Calculated properties

Q: What does RPBE give for the Mo(110)/BCC Ta(110) coincidence interface doped with Mn (1 solute per 0.63 nm², 9:8 surface unit cell match, twist angle 19.5°, Ta strain 1.1% and 1.1%) (remark: the same calculation in r2SCAN missed its lab check; an idealized interface, with no sites tried inside the Ta; an atom of the conductor has entered the other material)?
A: The Rice-Wang strengthening energy per solute atom (positive = strengthening, negative = embrittling), solute remaining on the Mo surface is -0.31 eV.

Task: estimate the DFT (r2SCAN) result for Sn at the Cu(111)/C-terminated 3C-SiC($\bar{1}$$\bar{1}$$\bar{1}$) coincidence interface (0.72 nm² of interface per solute atom, surface cell ratio 13:9, relative rotation 13.9°, residual SiC strain -1.4% / -1.4%) (remark: this method missed its lab check; an idealized interface, with no sites tried inside the SiC).
Answer: Rice-Wang strengthening energy per solute atom (positive = strengthening, negative = embrittling), solute remaining on the Cu surface -1.21 eV and change in work of separation per unit area (solute on the Cu fracture surface) -0.27 J/m^2

Q: What does DFT (r2SCAN) give for Ta at the Σ11 (113)[1-10] symmetric tilt grain boundary in fcc Cu (one solute atom per 0.85 nm²) (remark: only its sign was checked against measurements)?
A: The Rice-Wang change in work of separation per solute atom, solute at its most stable site on either fracture surface (negative if embrittling) is -0.02 eV and the solute-induced change in work of separation, with the solute at its most stable site on either fracture surface is 0.00 J/m^2.

Q: What does DFT (PBEsol) give for S substituting for Cu at the coincidence interface of Al-terminated θ-CuAl2(001) with O-terminated α-quartz SiO2(0001) (1.08 nm² of interface per solute atom, surface cell ratio 3:5, relative rotation 15°, residual SiO$_2$ strain 3.5% / -0.4%) (remark: the same calculation in r2SCAN missed its lab check; an idealized interface, with no sites tried inside the SiO2; the partner has distorted; the conductor would break within itself first; the fracture surfaces are metastable; the bare oxygen-rich face may have a lower form)?
A: The Rice-Wang change in work of separation per solute atom, solute on the CuAl$_2$ fracture surface (negative if embrittling) is 0.09 eV.

Task: estimate the DFT (r2SCAN) result for Au at the coincidence boundary between Cu (111) and Ru (0001) (1 solute per 0.72 nm², 13:12 surface unit cell match, twist angle 16.1°, Ru strain -2.7% and -2.7%) (remark: this method missed its lab check; an idealized interface, with no sites tried inside the Ru; the conductor would break within itself first).
Answer: Rice-Wang strengthening energy per solute atom (positive = strengthening, negative = embrittling), solute remaining on the Cu surface -0.62 eV and change in work of separation per unit area (solute on the Cu fracture surface) -0.14 J/m^2

Task: estimate the DFT (r2SCAN) result for S substituting for Si at the coincidence interface of Si-terminated CoSi2(111) with β-Si3N4(0001) (one solute atom per 0.49 nm², matched at 4:1 surface cells, rotated by 0°, Si3N4 strained by -1.2% and -1.2%) (remark: this method missed its lab check; an idealized interface, with no sites tried inside the Si3N4; the fracture surfaces are metastable).
Answer: Rice-Wang change in work of separation per solute atom, solute on the CoSi$_2$ fracture surface (negative if embrittling) -1.90 eV and shift in the work of separation per unit interface area due to segregation, for cleavage leaving the solute on CoSi$_2$ -0.62 J/m^2

Q: What does DFT (r2SCAN) give for Mn at the (10-12)[1-210] symmetric tilt grain boundary in hcp Ru (one solute atom per 0.69 nm²) (remark: only its sign was checked against measurements)?
A: The Rice-Wang change in work of separation per solute atom, solute at its most stable site on either fracture surface (negative if embrittling) is -0.63 eV and the solute-induced change in work of separation, with the solute at its most stable site on either fracture surface is -0.15 J/m^2.

Q: What does RPBE give for Si at the coincidence interface of Ru(0001) with N-terminated wurtzite AlN(000-1) (one solute atom per 0.76 nm², matched at 4:3 surface cells, rotated by 30°, AlN strained by 0.5% and 0.5%) (remark: the same calculation in r2SCAN missed its lab check; an idealized interface, with no sites tried inside the AlN; includes a transfer of charge that parted faces wouldn't have)?
A: The Rice-Wang change in work of separation per solute atom, solute on the AlN fracture surface (negative if embrittling) is -2.22 eV.

Task: estimate the DFT (PBEsol) result for S→Al substitution (S in place of Al) at the Σ3 (112)[1$\bar{1}$0] symmetric tilt GB in CsCl-structure RhAl (one solute per 0.87 nm² of boundary area) (remark: not checked against measurements).
Answer: Rice-Wang change in work of separation per solute atom, solute at its most stable site on either fracture surface (negative if embrittling) -2.29 eV

Q: What does RPBE give for Si at the Rh(111)/TiN(111) coincidence interface with N-terminated TiN (1.00 nm² of interface per solute atom, surface cell ratio 16:13, relative rotation 13.9°, residual TiN strain -0.4% / -0.4%) (remark: the same calculation in r2SCAN missed its lab check; an idealized interface, with no sites tried inside the TiN)?
A: The Rice-Wang strengthening energy per solute atom (positive = strengthening, negative = embrittling), solute remaining on the Rh surface is -0.36 eV.

Q: What does DFT (r2SCAN) give for Al-doped Σ9 (221)[1$\bar{1}$0] symmetric tilt grain boundary in bcc Mo (one solute per 0.89 nm² of boundary area) (remark: only its sign was checked against measurements)?
A: The Rice-Wang change in work of separation per solute atom, solute at its most stable site on either fracture surface (negative if embrittling) is -0.40 eV and the solute-induced change in work of separation, with the solute at its most stable site on either fracture surface is -0.07 J/m^2.

Task: estimate the DFT (r2SCAN) result for O at the coincidence interface of Ru(0001) with TiN(001) (one solute atom per 1.01 nm², matched at 16:11 surface cells, rotated by 4.3°, TiN strained by 3.1% and -0.2%) (remark: this method missed its lab check; an idealized interface, with no sites tried inside the TiN).
Answer: Rice-Wang change in work of separation per solute atom, solute on the TiN fracture surface (negative if embrittling) -2.00 eV and shift in the work of separation per unit interface area due to segregation, for cleavage leaving the solute on TiN -0.32 J/m^2

Q: What does DFT (r2SCAN) give for Cl substituting for Al at the Σ7 (321)[-111] symmetric tilt grain boundary in CsCl-type RuAl (one solute atom per 1.00 nm²) (remark: not checked against measurements; the host has moments that may be an artifact)?
A: The Rice-Wang ΔW$_{sep}$ per solute, no solute migration to a better surface site after cleavage (< 0 embrittling) is -3.53 eV, the ΔW$_{sep}$ per unit area, no solute redistribution after cleavage is -0.57 J/m^2 and the ΔE$_{seg}$,surf vs substitutional site in bulk RuAl, as-cleaved solute position, negative if bound is -4.62 eV.

Task: estimate the DFT (PBEsol) result for F at the coincidence interface of Rh(111) with O-terminated α-quartz SiO2(0001) (one solute atom per 0.81 nm², matched at 13:4 surface cells, rotated by 13.9°, SiO2 strained by -1.5% and -1.5%) (remark: the same calculation in r2SCAN missed its lab check; an idealized interface, with no sites tried inside the SiO2; a lower, rearranged form isn't counted; the fracture surfaces are metastable; the bare oxygen-rich face may have a lower form).
Answer: Rice-Wang strengthening energy per solute atom (positive = strengthening, negative = embrittling), solute remaining on the Rh surface -2.58 eV

Q: What does RPBE give for Bi at the coincidence interface between Cu(111) and bcc Ta(110) (1 solute per 0.78 nm², 14:10 surface unit cell match, twist angle 10.2°, Ta strain 3.1% and -2.7%) (remark: the same calculation in r2SCAN missed its lab check; an idealized interface, with no sites tried inside the Ta; the conductor would break within itself first)?
A: The Rice-Wang strengthening energy per solute atom (positive = strengthening, negative = embrittling), solute remaining on the Cu surface is -1.54 eV.

Task: estimate the RPBE result for Al replacing Ti at the (011) twin boundary in C54-phase TiSi$_2$ (solute coverage of one atom per 1.13 nm², a < b < c setting) (remark: not checked against measurements; the fracture surfaces are metastable).
Answer: Rice-Wang ΔW$_{sep}$ per solute, no solute migration to a better surface site after cleavage (< 0 embrittling) -1.82 eV

Task: estimate the DFT (PBEsol) result for Sc-site P at the commensurate Al$_3$Sc(111)/TiN(111) heterointerface, Ti-terminated on the TiN side (0.87 nm² of interface per solute atom, surface cell ratio 1:4, relative rotation 0°, residual TiN strain -3.4% / -3.4%) (remark: the same calculation in r2SCAN missed its lab check; an idealized interface, with no sites tried inside the TiN; the conductor would break within itself first).
Answer: Rice-Wang change in work of separation per solute atom, solute on the TiN fracture surface (negative if embrittling) -0.09 eV

Task: estimate the DFT (r2SCAN) result for P at the coincidence interface of Cu(111) with N-terminated TiN(111) (one solute atom per 0.66 nm², matched at 4:3 surface cells, rotated by 30°, TiN strained by -2.4% and -2.4%) (remark: this method missed its lab check; an idealized interface, with no sites tried inside the TiN).
Answer: Rice-Wang change in work of separation per solute atom, solute on the TiN fracture surface (negative if embrittling) -1.75 eV and shift in the work of separation per unit interface area due to segregation, for cleavage leaving the solute on TiN -0.42 J/m^2

Task: estimate the RPBE result for interstitial O at the Σ11 (113)[1-10] symmetric tilt grain boundary in L12 Al3Sc (one solute per 1.11 nm² of boundary area) (remark: not checked against measurements).
Answer: Rice-Wang change in work of separation per solute atom, solute at its most stable site on either fracture surface (negative if embrittling) -0.48 eV

Task: estimate the DFT (r2SCAN) result for interfacial S at coincident Mo(001)/TiN(001) (0.79 nm² of interface per solute atom, surface cell ratio 8:9, relative rotation 45°, residual TiN strain -0.7% / -0.7%) (remark: this method missed its lab check; an idealized interface, with no sites tried inside the TiN).
Answer: Rice-Wang strengthening energy per solute atom (positive = strengthening, negative = embrittling), solute remaining on the Mo surface -2.79 eV and change in work of separation per unit area (solute on the Mo fracture surface) -0.56 J/m^2

Q: What does RPBE give for tantalum at the [1$\bar{1}$0] tilt Σ11 (113) symmetric coincidence-site-lattice grain boundary in FCC Ir (one solute per 0.86 nm² of boundary area) (remark: only its sign in r2SCAN was checked against measurements)?
A: The Rice-Wang ΔW$_{sep}$ per solute, no solute migration to a better surface site after cleavage (< 0 embrittling) is 0.74 eV.

Task: estimate the DFT (r2SCAN) result for MnP-type NiSi with Sb substituted on Si sites at the (110) twin boundary (one solute per 0.68 nm² of boundary area) (remark: not checked against measurements; the fracture surfaces are metastable).
Answer: Rice-Wang change in work of separation per solute atom, solute at its most stable site on either fracture surface (negative if embrittling) -2.10 eV, solute-induced change in work of separation, with the solute at its most stable site on either fracture surface -0.49 J/m^2 and solute segregation energy to the free surface of NiSi, substitutional bulk reference, most favourable site on either fracture surface (negative favours segregation) -2.32 eV

Q: What does DFT (r2SCAN) give for S-for-Ni substitution at the Σ5 (210)[001] STGB of fluorite NiSi$_2$ (one solute per 1.30 nm² of boundary area) (remark: not checked against measurements; the cut leaves faces that lie above the crystal's plain ones)?
A: The Rice-Wang ΔW$_{sep}$ per solute, no solute migration to a better surface site after cleavage (< 0 embrittling) is -1.39 eV, the ΔW$_{sep}$ per unit area, no solute redistribution after cleavage is -0.17 J/m^2 and the ΔE$_{seg}$,surf vs substitutional site in bulk NiSi$_2$, as-cleaved solute position, negative if bound is -4.21 eV.

Task: estimate the RPBE result for Cl substituting for Sc at the coincidence interface of Al3Sc(111) with Ta-terminated WC-type TaN(0001) (one solute atom per 0.87 nm², matched at 1:4 surface cells, rotated by 0°, TaN strained by -1.6% and -1.6%) (remark: the same calculation in r2SCAN missed its lab check; an idealized interface, with no sites tried inside the TaN; the conductor would break within itself first).
Answer: Rice-Wang change in work of separation per solute atom, solute on the TaN fracture surface (negative if embrittling) -2.83 eV